Calculated properties

r²SCAN+rVV10 predicts that CuZn$_2$AlTe$_4$ [I$\bar{4}$2m, tetragonal] has a net moment of 0.0 μB/atom.

DFT (PBE) predicts that Cs$_4$PtCrSe$_4$ [P2$_1$, monoclinic] has a net moment of 0.0 μB/atom.

r2SCAN meta-GGA predicts that Ag$_2$Se [Fd$\bar{3}$m, cubic] has a net moment of 0.0 μB/atom.

r²SCAN+rVV10 predicts that Sc$_2$CF$_2$ [R$\bar{3}$m, rhombohedral] has a net moment of 0.0 μB/atom.

r²SCAN+rVV10 gives FeOF [Amm2] a net moment of 0.0 μB/atom.

r²SCAN+rVV10 gives Sr2Bi2O4Te [I41/amd] a net moment of 0.0 μB/atom.

r²SCAN+rVV10 predicts that Y$_2$Mn$_3$P$_2$O$_2$ [Cmcm, orthorhombic] has a net moment of 0.0 μB/atom.

r²SCAN+U predicts that Li$_2$CoAlO$_4$ [P4$_1$22, tetragonal] has a net moment of 0.0 μB/atom.

HSEsol gives K2NaBiCl6 [Fm-3m] a net moment of 0.0 μB/atom.

r2SCAN meta-GGA gives Hf$_2$Ni$_2$PbBi [I$\bar{4}$2d, tetragonal] a net moment of 0.0 μB/atom.

r2SCAN meta-GGA gives CuRhSe$_2$ [R3m, rhombohedral] a net moment of 0.0 μB/atom.

r2SCAN meta-GGA predicts that SrSiB$_2$N$_4$ [P31c, trigonal] has a net moment of 0.0 μB/atom.